Simulation summary

r2SCAN meta-GGA run on Li4Cr3O8 [F222, orthorhombic] finished: V/N = 8.8 Å^3/atom
r2SCAN+rVV10 run on K2HgSnTe4 [I-42m, tetragonal] finished: B_0 = 21 GPa
DFT (PBE) run on MgPdTe [F-43m, cubic] finished: formation energy = -0.68 eV/atom
DFT (PBEsol) run on Li3NbO4 [P-3m1] finished: formation energy = -2.44 eV/atom
HSEsol run on BiCuTeBr2 [P-3m1] finished: calculated direct band gap = 2.19 eV, calculated E_g^SOC = 1.22 eV, mass density = 6.11 g/cm^3, formation energy ΔE_cp relative to the most competing phases = 37 meV/atom
r2SCAN meta-GGA run on NdIrSb [P6_3mc, hexagonal] (remark: 4f moments left out) finished: magnetic moment per atom = 0.00 μB/atom
r2SCAN+U run on V2SiO7 [P4_2/m, tetragonal] finished: mass density = 1.45 g/cm^3, formation energy ΔE_cp relative to the most competing phases = 70 meV/atom
r2SCAN+D4 run on cyanuric chloride (C3N3Cl3) [C2/c, monoclinic] finished: formation energy = -0.03 eV/atom
r2SCAN meta-GGA run on sodium metaborate (NaBO2) [Pnma, orthorhombic] finished: magnetic moment per atom = 0.00 μB/atom
HSE06 hybrid DFT run on silver tetrachloroaurate (AgAuCl4) [C2/c, monoclinic] finished: calculated direct band gap = 2.13 eV
r2SCAN meta-GGA run on tungsten dioxide (WO2) [Pbcn, orthorhombic] finished: B_0 = 289 GPa
r2SCAN meta-GGA run on OsSeS [Pca21] finished: magnetic moment per atom = 0.00 μB/atom